Computed values

formula	symmetry	case	method	remark	result
Sc₂CuSe	#11	substitutional S on the Se site (S_Se), 1 out of 8	LDA	-	density of states within about 0.4 eV of the Fermi level 0.737 states/eV per atom
alpha-elemental tin	#227	substitutional Pb (Pb_Sn), 1 out of 32	r2SCAN	-	density of states within about 0.4 eV of the Fermi level 0.068 states/eV per atom
CdSe	Fm-3m	Fe substituting for Cd, 1 in 16	PBEsol	-	density of states within about 0.4 eV of the Fermi level 0.292 states/eV per atom; spin polarisation near the Fermi level -28.53 %; net spin moment of the cell 4.665 μB; largest spin moment on one atom 3.453 μB
PtPd₃Cu₃	#148	neutral Pd vacancy defect (Vac_Pd), 28-atom simulation cell	HSE06	-	density of states within about 0.4 eV of the Fermi level 0.529 states/eV per atom
ordered Hf₀.₅Ti₁.₅Ru	#38	-	PBEsol	-	density of states within about 0.4 eV of the Fermi level 0.978 states/eV per atom; energy of mixing from Hf2Ru and Ti2Ru in the I4/mmm structure 21.65 meV/atom
Sc₅Ir₆Sn	#12	-	OFR2	-	density of states within about 0.4 eV of the Fermi level 0.319 states/eV per atom
Hf₂TaNbN₂	#99	-	HSE06	-	density of states within about 0.4 eV of the Fermi level 0.338 states/eV per atom; energy of mixing from HfNbN and HfTaN in the P4/nmm structure -1.843 meV/atom
Co5IrPd6	P3m1	middle pair	HSE06	doubtful: the cells may be in different spin or electronic states, so their differences needn't come from the stated change	density of states within about 0.4 eV of the Fermi level 0.347 states/eV per atom; spin polarisation near the Fermi level -34.29 %; net spin moment of the cell 27.16 μB; largest spin moment on one atom 2.424 μB
Ag₂SnGeTe₄	#42	neutral Sn vacancy defect (Vac_Sn), 32-atom simulation cell	HSE06	-	density of states within about 0.4 eV of the Fermi level 0.324 states/eV per atom
Sr₂Ga₂Ge	#12	-	TM	-	density of states within about 0.4 eV of the Fermi level 0.419 states/eV per atom
Ba₃Al₅	#194	substitutional In on the Al site (In_Al) (3-fold site), 1 out of 20	r2SCAN	-	density of states within about 0.4 eV of the Fermi level 0.427 states/eV per atom
UMoB₄	#65	substitutional Ta on the U site (Ta_U), 1 out of 4	PBEsol	-	density of states within about 0.4 eV of the Fermi level 0.679 states/eV per atom; largest spin moment on one atom 0.000 μB
ordered Ta₀.₇₅Nb₀.₂₅W₂	#156	-	HSE06	-	density of states within about 0.4 eV of the Fermi level 0.430 states/eV per atom
MoP2	Cmc21	Pd substituting for Mo, 1 in 12	HSE06	-	density of states within about 0.4 eV of the Fermi level 0.131 states/eV per atom
scandium monosilicide (ScSi)	#11	-	LAK	-	density of states within about 0.4 eV of the Fermi level 0.462 states/eV per atom
SrGaBi	Pnma	neutral Bi vacancy, 24-atom cell	r²SCAN+SOC	-	density of states within about 0.4 eV of the Fermi level 0.259 states/eV per atom